Computed values

Y2AuGa2 in C2/m, No. 12 by r2SCAN -> Bader partial charge averaged over Y sites 1.66 e, Bader partial charge averaged over Au sites -1.60 e, Bader partial charge averaged over Ga sites -0.87 e